Simulation summary

* orthorhombic Ba2GaSi5In2 (#38): DFT-PBEsol mean Si–neighbor distance (4 nearest neighbors) 2.623 Å
* monoclinic Sn5GeSi2C2 (#8): DFT-r2SCAN mean Si–neighbor distance (4 nearest neighbors) 2.560 Å, mean C–neighbor distance (4 nearest neighbors) 2.240 Å